compound; symmetry; theory; magnetization M [Bohr magnetons per atom]
HfVGe2; R-3m; PBEsol; 0.12